optB88-vdW//rev-vdW-DF2 predicts that CH3CH2CH2CH2 adsorbed on C49 TiSi2(021) with Si termination (a < c < b setting) (remark: the same calculation in rev-vdW-DF2 missed its lab check) has a formation energy (against CH4(g) and H2(g)) of 1.48 eV.

r²SCAN+rVV10 gives the reaction F* + H* → HF (ligand's removal by adsorbed hydrogen; following HF → F* + H*) on clean Rh(111) (0.99 nm² cell) (remark: r2SCAN+rVV10's magnetism here may be an artefact) a zero-point correction to the activation barrier of -0.07 eV and a zero-point correction to the reaction energy (to the separated products) of 0.05 eV.

LAK ΔSCF on r²SCAN geometries gives a Ga atom (with a share of the trapped electrons; neighbours O at 1.84, 1.90 and 1.94 Å; nearest metal Ga at 2.55 Å; 4.61 Å from the defect) at an O vacancy holding one H (charge -1; as H on metal; the missing O was bonded to 3 Ga; nearest metals Ga at 2.1 Å, Ga at 2.2 Å, Ga at 2.3 Å, Ga at 3.1 Å and Ga at 3.7 Å) in amorphous indium-gallium oxide (1:5 In:Ga) (remark: not checked against measurements; a learned potential made the glass; metals trap two of the electrons, and in HSE06 such forms are almost never as stable as charge +1; includes a lasting rearrangement of the glass; without the cell's charged background, about 0.2 eV higher per unit of positive charge) a core-level Ga 2p binding-energy shift (relative to its element's mean in the defect-free film) of -0.38 eV.

CCSD(T)//ωB97X-D3(BJ) gives the gas-phase dissociation SnH3F → SnH2F + H (remark: not checked against measurements) a bond dissociation energy at 0 K of 3.21 eV.

HISS predicts that the indium-gold pair (In_Si–Au_Si) in diamond cubic Si (Fd-3m, no. 227) (net spin 1 μB at charge -1 and 0 μB at charge -2) (remark: such values missed their lab check) has a vertical photoionization energy (electron release from charge -2) of 0.29 eV and a vertical emission energy if radiative (hole capture at charge -2) of 1.13 eV.

ωB97M-V//ωB97X-D3(BJ) predicts that the gas-phase negative-ion formation process TaF + e⁻ → F⁻ + Ta (remark: not checked against measurements; includes a large, rough spin-orbit shift; an atom's spin-orbit lowering may be too small) has a thermochemical threshold energy at 0 K of 2.58 eV.

DFT (r2SCAN) gives ruthenium diffusion via vacancies in WC (P-6m2, no. 187) (on C's site, paired with a vacancy of C) (remark: not checked against measurements; an upper bound; activation energies built on it missed their lab check) a migration barrier (within the (001) plane) of 3.87 eV, a upper bound on the migration barrier (in all three dimensions) of 5.13 eV and a top of the highest hop in which the guest moves (above the lowest guest-vacancy pair) of 1.92 eV.

B3LYP-D4/C-PCM predicts that the third transition state in the aqueous cleavage of the Si-O bond of Si(OH)3-OGa(OH)2(H2O) (a cluster model of a silicate of Ga) by HF (3 further explicit waters, etchant at 1 mol/L, associative path; at this point: Si-O breaks) has a Si-O distance (bond to the leaving group) of 2.310 Å and a magnitude of the imaginary frequency of 144 cm-1.

r²SCAN+rVV10 gives the reaction Si-C + H2O → Si-OH + H-C of one molecule with one Si-C bond in Si46N32C26H28 model of a-SiCN:H at 21 at% H (at one 1.92 Å bond picked for a low transition state, with the attacked Si bonded to 2 N and 2 C, and the leaving C to 1 H and 3 Si at angles of 84°, 111° and 113° to the bond) (remark: barely checked against measurements; the glass is a bond-switching model; other bonds change too; this glass's gap and easiest reactions may be those of defects; probably about 0.2 eV too low, to judge by coupled cluster on molecules; the highest of 2 saddles; a higher saddle may lie on the way) an activation barrier (from the molecule's lowest state beside the bond) of 0.48 eV.

rev-vdW-DF2 on r²SCAN+rVV10 geometries predicts that single V atom on freestanding InSe monolayer with one Se vacancy in the top Se layer (remark: not checked against measurements; leaving the opening costs more) has a barrier to pass through the sheet from its deepest site of 1.54 eV.

CCSD(T)//ωB97X-D3(BJ) predicts that the gas-phase dissociative ionization e⁻ + (CH2SiH2)3 → C3H11Si3 (SMILES [CH]1[SiH2]C[SiH2]C[SiH2]1) + H⁺ + 2 e⁻ (parent molecule: 1,3,5-trisilacyclohexane) (remark: not checked against measurements) has a thermochemical threshold energy at 0 K of 17.80 eV.

harmonic transition-state theory on optB88-vdW//rev-vdW-DF2 predicts that Si2H6(ads) → SiH3SiH2(ads) + H(ads) on Ru(0001) at an O precoverage of 11.8 nm⁻² (1.02 nm² cell) (remark: the same calculation in rev-vdW-DF2 missed its lab check on clean surfaces' barriers) has a log10 of the backward rate constant in s⁻¹ (300 °C, per site at unit coverages) of 8.2.

HSE06 ΔSCF on r²SCAN geometries predicts that an In atom (with a share of the trapped electrons; neighbours O at 2.27, 2.41 and 2.46 Å; nearest metal Ga at 3.30 Å; 2.51 Å from the defect) at interstitial H (charge -1; as a hydroxyl; nearest metals Zn at 2.5 Å, In at 2.5 Å, In at 2.6 Å, Zn at 2.6 Å and In at 3.6 Å) in a-InGaZnO4 at a low density of 5.24 g/cm³ (remark: not checked against measurements; a learned potential made the glass; metals trap two of the electrons, and in HSE06 such forms are almost never as stable as charge +1; includes a lasting rearrangement of the glass; without the cell's charged background, about 0.2 eV higher per unit of positive charge) has a core-level In 3d binding-energy shift (relative to its element's mean in the defect-free film) of -0.26 eV.

hybrid DFT (HSE06) gives an interstitial iron atom (Fe_i) in wurtzite ZnO (remark: a lower state may be missing; less sure for a partly filled d or f shell; the host's gap may be too narrow; this method missed its lab check) a transition level above valence band (+3/+2) of 0.87 eV and a transition level below conduction band (+3/+2) of 1.68 eV.

HSE06 on r²SCAN+rVV10 geometries gives a free-standing (001) slab of tetragonal (P42/nmc) ZrO2 with 7 cation layers (indexed on a 3.6 × 3.6 × 5.2 Å cell, bare) (remark: not checked against measurements) a surface energy (mean of both faces) of 1.3 J/m2, an energy relative to the bulk monoclinic (P21/c) phase of 388.3 meV per cation, an energy of the crystal that it was cut from relative to the bulk monoclinic (P21/c) phase of 95.3 meV per cation and a magnitude of the difference between its faces' vacuum levels of 0.01 eV.

PW6B95-D3(BJ)//ωB97X-D3(BJ) predicts that the reactant complex for the gas-phase reaction of Si(OCH3)3(CH2CH2CH3) with SiF(OH)(OSiH3)2 to give Si(OCH3)2(CH2CH2CH3)(OSiF(OSiH3)2) and CH3OH (singlet; second reactant: a molecular model of a silanol beside a fluoride; surface modeled: silica) (remark: not checked against measurements) has an enthalpy at 298 K relative to the separated reactants of -53.0 kJ/mol.

ωB97X-D3(BJ) predicts that gaseous SnMeF (name: fluoro(methyl)tin) has a Hirshfeld charge on the Sn atom of 0.49 e, a Hirshfeld charge on the methyl ligand of -0.16 e and a Hirshfeld charge on the F atom of -0.34 e.

ωB97M-V//ωB97X-D3(BJ) gives the dissociative (e,2e) reaction of gas-phase GeOI2 leading to neutral GeI2 and the O⁺ ion (remark: not checked against measurements) a thermochemical threshold energy at 0 K of 17.20 eV.

LAK on r²SCAN geometries gives an O atom (bonded to 3 In and 1 Zn at 2.12 to 2.29 Å) in amorphous oxide with a metal composition of In:Ga:Zn = 3:1:2 (defect-free, quenched sample 6) (remark: such values missed their lab check; a learned potential made the glass) a quadrupole coupling C_Q of ¹⁷O of 3.62 MHz.

DFT (r2SCAN) gives a Ga atom (bonded to 5 O; 3.96 Å from the defect) at an O vacancy holding two H (charge 0; as two H on metals; the missing O was bonded to 3 In; nearest metals In at 2.0 Å, In at 2.2 Å, In at 2.3 Å, Ga at 3.0 Å and Zn at 3.1 Å) in amorphous oxide with a metal composition of In:Ga:Zn = 4:2:3 (remark: not checked against measurements; a learned potential made the glass; with the core hole its sign may differ) an initial-state Ga 1s binding-energy shift (relative to its element's mean in the defect-free film) of 0.05 eV and an initial-state Ga 1s binding-energy shift (relative to the same atom without the defect) of -0.05 eV.

rev-vdW-DF2 predicts that BO adsorbed on Si-terminated MnP-type RhSi(011) (axes b < a < c) has a shortest bond from adsorbate B to surface Rh of 2.11 Å, a shortest bond from adsorbate B to surface Si of 2.30 Å, a shortest bond from adsorbate O to surface Si of 1.81 Å and a B-O bond length within the adsorbate of 1.33 Å.

transition-state theory on r²SCAN-D4//PBE0-D3(BJ) gives the gas-phase reaction W(NtBu)2(NMe2)2 + H2O → W(NtBu)2(NMe2)(OH) + HNMe2 (remark: not checked against measurements; the barrier from the reactants' complex may be much higher) a log10 of the rate per molecule in s⁻¹ under 100 Pa of the co-reactant (200 °C) of -0.3, a log10 of the rate per molecule in s⁻¹ under 100 Pa of the co-reactant (300 °C) of 0.0 and a log10 of the rate per molecule in s⁻¹ under 100 Pa of the co-reactant (400 °C) of 0.2.

r²SCAN + a Boltzmann-Landauer line model predicts that a polycrystalline θ-CuAl2 interconnect line with a 1 nm nonconducting liner (trench twice as deep as wide, 295 K, diffuse walls, grains as long as the conductor is wide) (remark: not checked against measurements; some of the line model's inputs missed their lab checks; the comparison may favor copper; the grain boundaries' resistance may not be converged) has a ratio of its resistance to that of a Cu line with a 2 nm liner (10 nm wide trench) of 1.44, a ratio of its resistance to that of a Cu line with a 2 nm liner (20 nm wide trench) of 2.08 and a ratio of its resistance to that of a Cu line with a 2 nm liner (50 nm wide trench) of 2.63.

collision theory for hard spheres 5 Å across gives the gas-phase protolysis Al(CH3CH(CH3)O)(CH3)2 + HCOOH → Al(HCOO)(CH3)2 + CH3CH(CH3)OH (remark: not checked against measurements; no saddle was found, and the real rate may be far lower) a log10 of an upper bound on the rate constant in cm³ molecule⁻¹ s⁻¹ (100 °C, high-pressure limit) of -9.4, a log10 of an upper bound on the rate constant in cm³ molecule⁻¹ s⁻¹ (200 °C, high-pressure limit) of -9.4, a log10 of an upper bound on the rate constant in cm³ molecule⁻¹ s⁻¹ (300 °C, high-pressure limit) of -9.3 and a log10 of an upper bound on the rate constant in cm³ molecule⁻¹ s⁻¹ (400 °C, high-pressure limit) of -9.3.

rev-vdW-DF2 gives single Sr atom on unsupported 1H-phase TaS2 monolayer with one Ta atom removed (remark: the same calculation in r2SCAN+rVV10 missed its lab check; the highest hop lies on one face, not in the crossing) an energy relative to the free atom (at the transition state for passing through) of -4.10 eV, an energy relative to bulk Sr (at the transition state for passing through) of -2.52 eV and an energy relative to an adatom on the pristine sheet (at the transition state for passing through) of 0.64 eV.

LDA on rescaled PBEsol geometries gives the close-packed B-type step (triangular microfacet) on the (111) surface of Cu (Fm-3m, no. 225) (unreconstructed, one layer high, from the vicinal (775) surface with terraces 13.8 Å wide) (remark: such dipoles came out smaller than the few measured ones) a step dipole moment per period (positive if it lowers the work function) of 0.131 D.

optB88-vdW//r²SCAN+rVV10 predicts that the reaction O-[C5H15N2Si]* + MoO2Cl2 → O-MoOCl2(O[C5H15N2Si])* at a full inhibitor layer of tris(dimethylamino)(methyl)silane (bound by SiMe(NMe2)3 + H* → SiC5H15N2* + C2H7N; 1.8 per nm²) on amorphous Al2O3 film surface with an areal OH density of 7.2/nm² (1.11 nm² cell) (remark: not checked against measurements; one patch of a glass that a learned potential made; other bonds change too; the slab has a lower form) has a transition-state energy (relative to the separated reactants) of -0.04 eV, an activation barrier (from the adsorbed state) of 1.25 eV and a reaction energy (from the separated reactants to the adsorbed products) of -0.77 eV.

HSE06 on r²SCAN geometries predicts that F-43m GaAs with [S_As] = 1.4×10²¹ cm⁻³ (6.25% of As sites) (periodic array of neutral dopants, at the undoped r2SCAN lattice, no spin-orbit coupling) (remark: not checked against measurements) has a dopant scattering potential for electrons (rms matrix element times cell volume, between states 1.11 Å⁻¹ apart and 0.41 eV from the band edge) of 55 eV Å³.

r²SCAN+rVV10//rev-vdW-DF2 predicts that the reaction Mo(PhEt)2* + O* → Mo(PhEt)* + cyclo[C(CH2CH3)(O)CHCHCHCHCH]* on Mo(110) (PhEt: ethylbenzene) (remark: the same calculation in rev-vdW-DF2 missed its lab check; the path may rise further; only an estimate, as no saddle converged) has an activation barrier from the separately adsorbed reactants of 1.46 eV.

hybrid DFT (HSE06) gives an interstitial chlorine atom (Cl_i) in γ-InSe (R3m, no. 160) (with the pure elements as reservoirs) (remark: a lower state may be missing; not checked against measurements) a formation energy with Fermi level in mid gap of -0.78 eV, a most stable charge with Fermi level in mid gap of 1 e, a formation energy with Fermi level at valence band top (charge +1) of -1.36 eV and a formation energy with Fermi level at valence band top (charge -1) of 0.82 eV.

CCSD(T)//ωB97X-D3(BJ) gives the gas-phase dissociative ionization e⁻ + GeMeF2 → GeF2⁺ + CH3 + 2 e⁻ (remark: not checked against measurements) a thermochemical threshold energy at 0 K of 12.57 eV.

PBEsol ΔSCF on r²SCAN+rVV10 geometries gives a C atom (bonded to 3 H and C; one of 2 alike) of intact adsorbed acetone on bare CoSi2(111), ending in a Si-Co-Si trilayer (coverage 0.91 per nm²) (remark: its lab check passed, but had no case like this; a bond of the surface opens) a core-level C 1s binding energy (from the Fermi level, calibrated to one measured line) of 284.21 eV.